Simulation summary

Within r2SCAN, Ta2AlC MAX phase (P63/mmc) is found to have a ΔHf of -0.6 eV per atom.

Within PET-OMAD-S (machine-learned potential), Ba3Mg2ZnCu6 (C2/m, #12) is found to have a Voigt–Reuss–Hill shear modulus of 14.42 GPa, a Hill Young's modulus EH of 38.41 GPa, a highest phonon frequency at q = 0 for the cell used in the calculation of 288.5 cm^-1, a mixing energy relative to BaMgCu2 and BaZnCu2 in the R-3m structure of 4.075 meV per atom, a Hill-averaged Poisson ratio of 0.332 and a longitudinal acoustic velocity (polycrystalline average) of 3.265 km/s.

GaAl5As6 (P-4m2) was studied in HSE06, where its calculated E_gap equals 2.1 eV.

Within mBEEF, SrPbCd2O2S2 (P3m1, #156) is found to have a calculated E_gap of 2.4 eV.

Within PBEsol, Hf5Mg (P4/mmm) (remark: without LO-TO splitting) is found to have a highest-frequency Γ mode without LO–TO splitting of 219 cm^-1.

Within OFR2, LaAu2ZnAl2 (P-3m1, #164) is found to have a N(E) within ~0.2 eV of EF of 0.504 states/eV per atom.

Within AM05, PtNiSi2 (P4mm, #99) is found to have an average volume per atom of 13 Å³/atom.

Within PBEsol, Al3GaP2AsSb (Pmm2, #25) is found to have an average volume per atom of 23 Å³/atom.

Within HSE06, Sc2HfInC (P4/mmm) is found to have a N(E) within ~0.2 eV of EF of 0.323 states/eV per atom, a Voigt–Reuss–Hill shear modulus of 99.95 GPa, a Hill Young's modulus EH of 235.3 GPa, a C11 of 251.2 GPa, a C12 of 45.98 GPa and a C13 of 48.83 GPa.

RbCsPb2As2 (C2/m) was studied in LDA, where its bulk modulus K equals 30 GPa.

Zn3Hg2Te5 (R3m, #160) was studied in r2SCAN, where its CBM effective mass equals 0.05 mₑ.

SrIn2Se4 (I422, #97) was studied in evGW0@r²SCAN, where its calculated direct band gap equals 3.182 eV.

ScFeAu4 (P4/mmm, #123) was studied in PBEsol+DMFT, where its calculated E_gap equals 0.0 eV.

Within r²SCAN0, Ag3Al2GaSe6 (C2) is found to have a calculated E_gap of 2.5 eV.

In5AlP4Sb2 (P3m1, #156) was studied in r2SCAN, where its lowest zone-centre optic mode frequency (negative when imaginary) equals 26.30 cm^-1.

MgZnSeS (P1, #1) was studied in HISS, where its average volume per atom equals 22 Å³/atom.